SnAlPd (F-43m, #216)
functional: rev-vdW-DF2
E<sub>form</sub>: -0.49 eV/atom

Ca<sub>2</sub>SrP<sub>2</sub> (P-3m1, #164)
functional: PET-OMAD-S+D3(BJ) (machine-learned potential)
E<sub>form</sub>: -1.19 eV/atom

V<sub>3</sub>ScB<sub>8</sub> (P6/mmm, #191)
functional: r2SCAN+D3(BJ)
E<sub>form</sub>: -0.86 eV/atom

Cu<sub>5</sub>MoNbTi (P4/mmm, #123)
functional: r²SCAN
E<sub>form</sub>: 0.06 eV/atom

Ti<sub>2</sub>PbCaO<sub>6</sub> (Pmm2, #25)
functional: r²SCAN
E<sub>form</sub>: -2.98 eV/atom

Sb4SSeTe4 (Pm)
functional: rev-vdW-DF2
remark: doubtful: it includes the strain energy of another functional's geometry
E<sub>form</sub>: -0.16 eV/atom

Pd<sub>2</sub>HfSi (P6<sub>3</sub>/mmc, #194)
functional: GAM
E<sub>form</sub>: -0.58 eV/atom

Y2ZnNi3 (R-3m)
functional: rVV10
E<sub>form</sub>: -0.40 eV/atom

C15 Zn<sub>2</sub>Mg
functional: r2SCAN+SOC
E<sub>form</sub>: -0.15 eV/atom
experiment: Zn2Mg (ε): formation enthalpy -32.7 kJ/mol

CuNi<sub>2</sub>Hf (I-4m2, #119)
functional: LDA
E<sub>form</sub>: -0.42 eV/atom

ordered Mg<sub>0.2</sub>Zn<sub>0.8</sub>Se<sub>0.4</sub>S<sub>0.2</sub>Te<sub>0.4</sub> (Cm, #8)
functional: r2SCAN+D3(BJ)
remark: doubtful: it includes the strain energy of another functional's geometry
E<sub>form</sub>: -0.84 eV/atom

Sn<sub>2</sub>Ca<sub>3</sub>GeTe<sub>6</sub> (P1, #1)
functional: PBEsol
E<sub>form</sub>: -0.93 eV/atom

BeMgSn2P4 (I-42m)
functional: SCAN
E<sub>form</sub>: -0.31 eV/atom

Ag2HgGeS4 (I-42m)
functional: BLYP+D3(BJ)
E<sub>form</sub>: -0.36 eV/atom

RuVF<sub>6</sub> (R-3, #148)
functional: PBEsol
E<sub>form</sub>: -2.20 eV/atom

Pb<sub>2</sub>Sn<sub>2</sub>CaS<sub>5</sub> (Imm2, #44)
functional: HSE06
E<sub>form</sub>: -0.82 eV/atom